Computed values

Task: estimate the r2SCAN+rVV10 result for antimony-121 Mössbauer spectra of hexagonal Na3Sb.
Answer: isomer shift against InSb (Sb) 1.24 mm/s, quadrupole coupling (Sb) -1.27 mm/s, field gradient Vzz (Sb) 2.89 ×10²¹ V/m² and field gradient's asymmetry (Sb) 0.00

Task: estimate the r2SCAN meta-GGA result for antimony-121 Mössbauer spectra of GaY4SbS9 (space group Aea2, #41).
Answer: isomer shift against InSb (Sb) -4.58 mm/s, quadrupole coupling (Sb) 11.25 mm/s, field gradient Vzz (Sb) -25.7 ×10²¹ V/m² and field gradient's asymmetry (Sb) 0.65

Q: What does r2SCAN meta-GGA give for antimony-121 Mössbauer spectra of CoY2Sb (space group P21/m, #11)?
A: The isomer shift against InSb (Sb) is 1.86 mm/s, the quadrupole coupling (Sb) is -0.88 mm/s, the field gradient Vzz (Sb) is 2.00 ×10²¹ V/m² and the field gradient's asymmetry (Sb) is 0.24.

Task: estimate the r2SCAN+rVV10 result for the 121Sb Mössbauer spectrum of Ba3SbBO3 (space group P63/mmc).
Answer: isomer shift against InSb (Sb) 1.37 mm/s, quadrupole coupling (Sb) 0.02 mm/s, field gradient Vzz (Sb) -0.051 ×10²¹ V/m² and field gradient's asymmetry (Sb) 0.00

Task: estimate the r2SCAN+rVV10 result for antimony-121 Mössbauer spectra of Cs3Sb (space group P63/mmc, #194).
Answer: isomer shift against InSb (Sb) 0.66 mm/s, quadrupole coupling (Sb) -1.29 mm/s, field gradient Vzz (Sb) 2.94 ×10²¹ V/m² and field gradient's asymmetry (Sb) 0.00

Task: estimate the r2SCAN meta-GGA result for the 121Sb Mössbauer spectrum of CaWSbO6 (space group C2/c).
Answer: isomer shift against InSb (Sb) 6.19 mm/s, quadrupole coupling (Sb) 3.81 mm/s, field gradient Vzz (Sb) -8.69 ×10²¹ V/m² and field gradient's asymmetry (Sb) 0.60

Q: What does r2SCAN+rVV10 give for antimony-121 Mössbauer spectra of SbAs (space group R-3m, #166)?
A: The isomer shift against InSb (Sb) is -2.60 mm/s, the quadrupole coupling (Sb) is 4.36 mm/s, the field gradient Vzz (Sb) is -9.94 ×10²¹ V/m² and the field gradient's asymmetry (Sb) is 0.00.

Task: estimate the r2SCAN meta-GGA result for antimony-121 Mössbauer spectra of Au2CaSb (space group Fm-3m, #225).
Answer: isomer shift against InSb (Sb) -1.90 mm/s and quadrupole coupling (Sb) 0.00 mm/s

Task: estimate the r2SCAN+rVV10 result for antimony-121 Mössbauer spectra of SrSb2Se4 (space group Cmcm, #63).
Answer: isomer shift against InSb (Sb) -7.61 mm/s, quadrupole coupling (Sb) 1.94 mm/s, field gradient Vzz (Sb) -4.44 ×10²¹ V/m² and field gradient's asymmetry (Sb) 0.14

Task: estimate the r2SCAN+rVV10 result for antimony-121 Mössbauer spectra of VTlSbI6 (space group P312, #149).
Answer: isomer shift against InSb (Sb) -8.42 mm/s, quadrupole coupling (Sb) -0.71 mm/s, field gradient Vzz (Sb) 1.63 ×10²¹ V/m² and field gradient's asymmetry (Sb) 0.15

Q: What does r2SCAN meta-GGA give for antimony-121 Mössbauer spectra of IrLiSb (space group P4/nmm, #129)?
A: The isomer shift against InSb (Sb) is 0.93 mm/s, the quadrupole coupling (Sb) is 5.72 mm/s, the field gradient Vzz (Sb) is -13.0 ×10²¹ V/m² and the field gradient's asymmetry (Sb) is 0.00.

Q: What does r2SCAN meta-GGA give for the 121Sb Mössbauer spectrum of CaMnSbO6 (space group P-31c)?
A: The isomer shift against InSb (Sb) is 7.73 mm/s, the quadrupole coupling (Sb) is -2.19 mm/s, the field gradient Vzz (Sb) is 5.00 ×10²¹ V/m² and the field gradient's asymmetry (Sb) is 0.00.